DFT results

r²SCAN with HSE06 band edges run on a-Al2O3 covered by crystalline NiRu, interfacial oxygen 2 nm⁻² (remark: a learned potential made the glass; doubtful) finished: Schottky barrier to the valence band = 3.13 eV
r²SCAN+rVV10 with HSE06 band edges run on Y(0001) on a BeO(10−10) substrate finished: Schottky barrier to the conduction band = 4.35 eV
r²SCAN+rVV10 run on Pb(111) on a MgTiO3(10−14) substrate (remark: this method failed a lab check: a work of adhesion's change between two substrates) finished: reversible work per unit area to separate the interface into two free surfaces = 0.43 J m-2, adhesion work (no more than twice the surface energy of the metal) = 0.43 J m-2, contact angle = 94 degrees
HSE06 + spin-orbit coupling run on Ge/Si1−xGex (x = 0.5) on Ge(110) finished: CBM of Si0.5Ge0.5 relative to Ge = -0.137 eV, VBM of Ge relative to Si0.5Ge0.5 = 0.314 eV, theoretical E_g(Ge) = 0.716 eV, theoretical E_g(Si0.5Ge0.5) = 0.893 eV
r²SCAN+rVV10 run on film of WSi2(101) (I4/mmm) on TaRuSb(110) (F-43m) finished: shortest nearest-neighbour distance across the interface = 2.31 Å, interfacial dipole shift = 1.15 eV
r²SCAN+rVV10 with HSE06 band edges run on TiO2(110) (P42/mnm)/InGaSb2(100) (P-4m2) [zincblende (110)] heterojunction finished: VBM of TiO2 relative to InGaSb2 = -3.19 eV, CBM of TiO2 relative to InGaSb2 = 0.08 eV
r²SCAN+rVV10 run on film of HfRu(111) (Pm-3m) on MgB7(001) (Imma) finished: shortest nearest-neighbour distance across the interface = 2.08 Å, interfacial dipole shift = -0.12 eV
r²SCAN+rVV10 with HSE06 band edges run on Ni(100) contact to 1L arsenene (remark: this method failed a lab check: a barrier's change between two contacts, against spectra) finished: Schottky barrier to the conduction band = 0.924 eV, Schottky barrier to the valence band = 1.181 eV